Calculated properties

Q: What does r2SCAN+rVV10//rev-vdW-DF2 give for the reaction SiH2Cl2* → SiH2Cl* + Cl* on Si-terminated IrSi(011) (axes b < a < c) precovered with 4.4 PF3 per nm² (1.57 nm² cell) (remark: the same calculation in rev-vdW-DF2 missed its lab check on clean surfaces' barriers; the clean surface's value is doubtful; it binds differently on the clean surface)?
A: The ΔΔE_TS (covered − clean, each vs. gas phase) is 0.79 eV.

Task: estimate the RPBE at r2SCAN's lattice result for Na on In's site in bixbyite In2O3 (Ia-3) (charge -2, S6 symmetry).
Answer: mean separation of the defect's sodium atom from 6 neighbouring oxygen atoms 2.308 Å

Q: What does HSE06 on r2SCAN geometries give for an O atom (bonded to 2 In and 1 Ga at 1.91 to 2.05 Å) in amorphous In-Ga oxide (In:Ga = 2:1) (defect-free, quenched sample 5) (remark: such values missed their lab check; a learned potential made the glass)?
A: The ¹⁷O quadrupolar coupling constant C_Q is 4.58 MHz.

Q: What does r2SCAN give for amorphous CaMgSi2O6 with one added Ru atom (mean over cells' lowest sites) (remark: not checked against measurements; a learned potential made the glass)?
A: The (+3/+4) transition level above the valence band is 0.35 eV, the (+2/+3) triple donor level above the valence band is 1.41 eV, the (0/+2) transition level above the valence band is 2.81 eV and the (-1/0) acceptor level above the valence band is 3.25 eV.

Q: What does PBEsol give for the band of the O-H stretch of hydrogen-bonded OH bonded to two Hf (4 modes per cell) on hydroxylated monoclinic HfO2(001) slab carrying 7.6 bridging OH groups per square nanometer (1.1 nm² cell) (remark: not checked against measurements; rough, from few k-points)?
A: The IR band intensity per simulation cell (sum over both field directions parallel to the surface) is 5300 km/mol.

Q: What does ωB97M-V/SMD//B3LYP-D4 give for the aqueous oxidation of the Si-Si bond of SiH(OH)-SiH2 in the ring SiH(OH)(SiH2)5 (a cluster model of amorphous silicon) by peracetic acid (3 further explicit waters, etchant at 1 mol/L, multistep oxidation) (remark: this method missed its lab check)?
A: The contribution of the gas-phase electronic energy to Δ‡G at T = 25 °C is 45.9 kJ mol⁻¹, the implicit solvation term in ΔG‡ (25 °C) is -31.3 kJ mol⁻¹, the ZPE correction to the activation free energy at 25 °C is 3.9 kJ mol⁻¹, the thermal contribution to the activation enthalpy (excluding zero-point energy) at 25 °C is -1.7 kJ mol⁻¹ and the −TΔ‡S (25 °C) is 60.7 kJ mol⁻¹.

Q: What does PBEsol on HSE06 geometries give for the calcium–lithium complex (Ca_Ga–Li_Ga) in beta-Ga2O3 (charge 0, spin 1/2, on the Ga site with 4 O at a mean 1.84 Å and the Ga site with 6 O at a mean 2.00 Å, about C1 symmetry, nucleus: O with 3 Ga at 1.84 to 1.94 Å, 2.57 Å from the atom with the most spin)?
A: The a_iso(¹⁷O) is -4.93 MHz, the axial component of the ¹⁷O hyperfine tensor, (A∥ − A_iso)/2 is -3.33 MHz, the ¹⁷O nuclear quadrupole coupling e²Qq/h is 6.91 MHz and the ∫(ρ↑ − ρ↓) dV over the atom's Voronoi cell is 0.019 electrons.

Task: estimate the LAK on r2SCAN geometries result for an O atom (bonded to 2 In and 1 Ga; 3.94 Å from the defect) at an O vacancy (charge 0; the missing O was bonded to 2 In and 2 Ga; nearest metals Ga at 1.8 Å, In at 1.9 Å, Ga at 2.4 Å, In at 2.6 Å and Ga at 3.4 Å) in low-density amorphous InGaZnO4 (5.53 g/cm³) (remark: such values missed their lab check; a learned potential made the glass).
Answer: ¹⁷O quadrupolar coupling constant C_Q 4.85 MHz

Task: estimate the r2SCAN+rVV10 result for antipolar orthorhombic (Pbca) HfO2 with Y on 6.25% of the cation sites and V on 6.25% of the cation sites (stress-free, one quasi-random Hf28Y2V2O64 cell).
Answer: effective coordination number around Y 6.8, mean bond length of yttrium atoms 2.258 Å, effective coordination number around Hf 6.8, mean bond length of hafnium atoms 2.130 Å, effective coordination number around V 5.9 and mean bond length of vanadium atoms 1.945 Å

Q: What does ωB97M-V/C-PCM//B3LYP-D4 give for Ge–Si bond oxidation in GeH(SiH3)(OH)-SiH3 (SiGe cluster model) by aqueous H2SO5 (3 further explicit waters, etchant at 1 mol/L, its parts already together, one-step oxidation) (remark: this method missed its lab check)?
A: The ΔG of the reactant complex vs. separated reactants (25 °C) is -0.6 kJ mol⁻¹, the Gibbs energy barrier ΔG‡ from separated reactants, new Ge-O and Si-O bonds, cleaved Ge-Si and O-O bonds and 3 H transfers, 25 °C is 85.7 kJ mol⁻¹ and the G_rel of the product complex (25 °C, reference: infinitely separated reactants) is -447.3 kJ mol⁻¹.

Task: estimate the optB88-vdW//rev-vdW-DF2 result for Al(iPr-amd)(C2H5) adsorbed on Al/Cu-terminated θ-CuAl2(101) (iPr-amd: N,N'-diisopropylacetamidinate) (remark: the same calculation in rev-vdW-DF2 missed its lab check).
Answer: formation energy relative to Al(s), CH4(g), NH3(g) and H2(g) 5.26 eV

Q: What does HSE06-D3//r2SCAN+rVV10 give for pyridine adsorbed on α-quartz SiO2(0001) with 9.7 F per nm² (coverage 0.70 per nm², intact) (remark: not checked against measurements)?
A: The adsorption energy E_ads (negative = exothermic) is -0.69 eV.